Simulation summary

compound; space group; system; method; remark; result
amorphous ternary oxide containing gallium and zinc in a mole ratio of 1 to 1; -; "Ga atom (bonded to 4 O; 3.75 Å from the defect) at an O vacancy holding one H (charge -1; as H on metal; the missing O was bonded to 2 Ga and 1 Zn; nearest metals Ga at 1.8 Å, Ga at 1.8 Å, Zn at 2.4 Å, Zn at 3.0 Å and Zn at 3.3 Å)"; DFT-r2SCAN; "not checked against measurements; a learned potential made the glass; metals trap two of the electrons; without the cell's charged background, about 0.2 eV higher per unit of positive charge; with the core hole its sign may differ"; "initial-state chemical shift of the Ga 1s binding energy from its mean in the defect-free film -0.36 eV; defect-induced initial-state shift in the Ga 1s binding energy of the same atom 0.04 eV"
amorphous ternary oxide containing indium and zinc in a mole ratio of 1 to 3; -; random O atom, in the absence of defects; r2SCAN with half a core hole; "such values missed their lab check; a learned potential made the glass"; "onset energy E_onset of the O K absorption edge at 0.25 Mb (average of 56 site values, 1 eV broadening, calibrated against the measured ZnO peak) 531.67 eV; lowest site-resolved O K-edge NEXAFS onset (56 sites, threshold of 0.25 Mb, spectra broadened by 1 eV and calibrated to the experimental peak of ZnO) 530.70 eV; 56-site maximum of the O K-shell photoabsorption threshold E_th (0.25 Mb crossing, 1 eV smearing, calibrated to the experimental ZnO peak position) 532.62 eV; 1σ(E_onset) for O K-edge absorption over 56 sites 0.37 eV; mean O K-edge leading-edge position at 0.25 Mb for the 13 sites with 2 In and 2 Zn in the first coordination shell (1 eV broadening, calibrated to the experimental ZnO peak position) 531.54 eV; mean O K-edge leading-edge position at 0.25 Mb for the 4 sites with 3 In and 1 Zn in the first coordination shell (1 eV broadening, calibrated to the experimental ZnO peak position) 531.45 eV"
amorphous Al2O3 on amorphous InGa3Zn2O8; -; "Al atom (bonded to 4 O at 1.73 to 1.80 Å; 3.4 Å from the defect's centre; 2.3 Å into the amorphous Al2O3 from the interface) at an O vacancy (charge +2; 1.2 Å into the amorphous Al2O3 from the interface) in a stack"; HSE06 ΔSCF; "atoms' shifts narrowly missed their lab check; one small model of the interface; includes a wider rearrangement of the stack; atoms move off their sites; the frozen core made Al's shifts 12% off in test molecules"; core-level shift (CLS) of Al 2p from its mean binding energy inside the pristine (defect-free) amorphous Al₂O₃ 0.19 eV
polar o-HfO₂ co-doped on the cation sublattice with Y (12.5%) and Mo (6.25%); -; stress-free, one Hf₂₆Y₄Mo₂O₆₄ SQS, homogeneous ferroelectric reversal along the tetragonal-mediated path; DFT (LDA); "not checked against measurements; probably an upper bound"; polarization switching barrier 38.4 meV per formula unit
α-cristobalite SiO2(101) with 4.9 single silanols per nm²; -; "C atom (in C9H17N2O3Zr; bonded to H, 2 C and Zr; C-C 1.42 to 1.49 Å, C-Zr 2.43 Å; one of 2 alike) of the adsorbed product of the step O-Zr(C5H5)(NMe2)2* + O3 → O-Zr(NMe2)2(C5H5O3)* (earlier: ZrCp(NMe2)3 binds at O-H and loses NMe2 as HNMe2), coverage 0.61 per nm²"; r2SCAN+rVV10; the product may have lower forms; "C-H bond distance 1.08 Å; height above the topmost non-hydrogen atom of the adsorbate-free surface 2.2 Å"
complexation reaction [Ge(OH)₄] + C₆H₅NO₂ → [Ge(C₆H₄NO₂)(OH)₃(H₂O)] in water; -; ligand, in any protonation state: picolinate; DLPNO-CCSD(T)/CBS//B3LYP-D4 plus ωB97M-V/SMD solvation with no outer waters; not checked against measurements, and ωB97M-V/SMD's mean absolute error on binding constants is 9.3 log units; log K_eq at 25 °C -4.2
zinc-blende gallium antimonide; -; antimony vacancies, charge +1, defect conc. 1E20 cm-3, w/o free-carrier scattering; r2SCAN + T-matrix and Boltzmann transport; "this method missed its lab check on dopants that give free carriers; the defect's scattering is probably a little low; a lower structure may have been missed; this charge state may not be the stable one"; "lattice thermal conductivity κ_L at room temperature for a boundary mean free path of 20 nm 2.66 W m-1 K-1; lattice thermal conductivity κ_L at room temperature for a boundary mean free path of 100 nm 4.16 W m-1 K-1; lattice thermal conductivity κ_L at room temperature for a boundary mean free path of 1000 nm 6.33 W m-1 K-1"
alpha-silicon nitride; -; Sc_{Si}, substitutional on Wyckoff letter c (multiplicity 6), nitrogen coordination number 4, mean neighbour distance 1.74 Å; DD-RSH-CAM; this charge state isn't settled; "distance between Sc and its nearest neighbor N in the -5 charge state 1.99 Å; distance of the Sc atom from the lattice site, charge -5 0.25 Å"
F-43m InSb containing 2.3×10²⁰ cm⁻³ of Se_Sb defects (1.56% of Sb sites); -; ordered doping with neutral centers, lattice parameters constrained to undoped r2SCAN+rVV10 values, excluding spin-orbit coupling; TASK on r2SCAN geometries; the same calculation in HSE06 missed its lab check; "optical band gap widening of the undoped host with the same number of electrons in the rigid-band model 0.963 eV; rigid-band conductivity effective mass of the pure host at the same free-electron density 0.175 m₀; bare plasma energy for the same number of electrons in the rigid bands of the undoped host 1.33 eV"
clean m-HfO₂(1̄11); -; "F atom (in F5W; bonded to W, and to Hf of the surface; F-W 2.13 Å, F-surface Hf 2.17 Å) of the adsorbed product of the step WF6 → WF5* + F*, adsorbed at a surface density of 0.76 × 10¹⁴ per cm²"; r2SCAN+rVV10; the product may have lower forms; height above the topmost non-hydrogen atom of the adsorbate-free surface 0.8 Å
thermal ALD of ZrAl3 on Al-terminated D023-ZrAl3(110) from ZrI4, then Al(N(CH3)2)3, then H2; -; doses: 10 Pa for 2 s then 100 Pa for 10 s then 100 Pa for 10 s, with 5 s purges; a mean-field microkinetic model on rev-vdW-DF2 (worse than guessing on published processes); "this model missed its lab check; saturation is unsure, as dense layers rebuild the surface; self-limited growth, with solid C favoured; the amount may depend on the film's assumed reach"; "net growth per cycle (GPC) of Al at 300 °C 4.8 atoms/nm²; net growth per cycle (GPC) of Zr at 300 °C 1.6 atoms/nm²; net growth per cycle (GPC) of Al at 400 °C 15 atoms/nm²; net growth per cycle (GPC) of Zr at 400 °C 4.0 atoms/nm²"
Σ5 (310)[001] symmetric tilt grain boundary in fluorite CoSi₂ with W at the Si site; -; areal solute density 1.12 atoms/nm²; DFT-r2SCAN; a lower structure may exist; "minimum W-Si distance 2.43 Å; minimum W-Co distance 2.55 Å; q_Bader(W solute) 0.50 e; grain boundary expansion relative to the clean boundary, measured along the boundary normal -0.04 Å"
WCl5 adsorbed on GaN(0001), with OH on three in four of the top Ga atoms and H2O on the rest; -; coverage 0.95 per nm², intact; RPBE-D3//r2SCAN+rVV10; "not checked against measurements; the slab has an unscreened polarization field; the surface is metastable, as it has a lower form; at best metastable, as a reacted form is lower in r2SCAN+rVV10; a bond of the surface opens"; adsorption energy, defined as E(adsorbate/surface) − E(surface) − E(free adsorbate) -1.59 eV
initially bare bixbyite Y2O3(111), after adsorbing 0.5 HBr per nm²; -; 1.94 nm² cell; RPBE//r2SCAN+rVV10; -; change in vacuum level on surface modification, aligned to the potential in the slab interior 0.11 eV
initially bare ZrN(100) after substitution of 1.2 N per nm², each by 3 Cl; -; A = 0.84 nm² per surface cell; r2SCAN+rVV10; -; "work function 4.49 eV; Δφ vs. the unmodified surface 2.20 eV"
CH₃CH₂I* dissociation to CH₃CHI* + H* on F/Ir(111) with 11.6 F atoms/nm²; -; lateral cell area: 1.03 nm²; rev-vdW-DF2; -; "transition-state C–H bond length for the bond being broken 1.53 Å; ν_imag of the transition state (magnitude, slab frozen) 239 cm⁻¹; net Bader charge on the adsorbate in the activated complex 0.79 e; zero-point vibrational energy correction to the forward reaction barrier -0.12 eV"
tantalum nitride (TaN); P6̄m2, #187; V_N–Ar complex, Ar adjacent to 6 Ta and 8 N, E_f(vacancy) included, reference states: Ar gas for the solute, pure N for the removed atom; DFT-r2SCAN; not checked against measurements; "solution energy E_sol excluding zero-point energy 14.46 eV; dissolution energy including zero-point vibrational energy 14.54 eV"
Ag(111) with no preadsorbed species; -; "band of the skeletal bend at N bonded to two Ag and two C (mixed with the rock of CH3 bonded to N; one mode per cell) at the reacting site after the step SiMe3(NMe2) → SiMe3* + NMe2*, A_cell = 1.2 nm²"; DFT-PBEsol; "not checked against measurements; the product may have lower forms"; IR intensity per cell with the field normal to the surface 0.1 km/mol
rearranged model of OH-containing a-InGaZnO₄ with HCl adsorbed at an areal density of 5.2 nm⁻²; -; A = 1.16 nm² per surface cell; r2SCAN+rVV10; "a rebuilt layer, which a real surface needn't reach; one patch of a glass that a learned potential made"; "valence band maximum of the slab's upper half relative to vacuum -7.50 eV; lowest empty level of the top half of the slab, measured from vacuum -5.26 eV"
F-43m InSb containing 2.3×10²⁰ cm⁻³ of Ge_Sb defects (1.56% of Sb sites); -; ordered doping with neutral centers, lattice parameters constrained to undoped r2SCAN+rVV10 values, excluding spin-orbit coupling; DFT-r2SCAN; not checked against measurements; "hole Fermi energy E_v − E_F of the undoped host at equal hole density in the rigid-band approximation 0.128 eV; Fermi-level density of states N(E_F) for the same number of holes in rigid host bands 2.7e+21 per eV per cm³"
amorphous In-Ga oxide (In:Ga = 1:5); -; "Ga atom (bonded to 5 O; 3.92 Å from the defect) at interstitial H (charge +1; as a hydroxyl; nearest metals Ga at 2.3 Å, Ga at 2.6 Å, Ga at 2.8 Å, Ga at 2.8 Å and Ga at 2.8 Å)"; HSE06 on r2SCAN geometries; "such values missed their lab check; a learned potential made the glass"; ⁷¹Ga quadrupole coupling C_Q (eQV_zz/h) 11.5 MHz
a single Al adatom at a B step (with a triangular microfacet), with Ge in every second site of its edge, of Al(111); -; -; DFT-PBEsol; "the same calculation in r2SCAN+rVV10 missed its lab check on metal adatoms; the adatom is metastable, as it's lower once it enters or rearranges the surface; the added element's arrangement is assumed"; adsorption energy at the step foot, relative to the free atom (negative = bound) -3.444 eV
zinc-blende ZnS(110), with one H2S for each top Zn, a third of them split into SH and H; -; O atom (bonded to S and Zn of the surface) of reacted O3 (split into HO2 (with H from the slab, on S) and HOS (with SH from the slab, on Zn)), coverage 0.82 per nm²; PBEsol ΔSCF on r2SCAN+rVV10 geometries; "its lab check passed, but had no case like this; the surface is metastable, as it has a lower form; other products may be lower"; binding energy E_b of the oxygen 1s level with respect to the vacuum level of the surface without adsorbates (calibrated to one measured line) 537.55 eV
ScAl₇N₈; Cm, #8; Mnᵢ, ordered structure, atoms exchanged with the bulk elements; DFT-HSE06; "a lower state may be missing; a hybrid suits this metal reservoir poorly; not checked against measurements"; "E_form (E_F at midgap) 4.29 eV; energetically most favorable charge state, Fermi level halfway between VBM and CBM 2 e; defect formation energy at the valence band maximum (q = +4) -2.79 eV; defect formation energy at the valence band maximum (q = +3) -2.38 eV; defect formation energy at the valence band maximum (q = +2) -1.05 eV; defect formation energy at the valence band maximum (q = +1) 2.00 eV"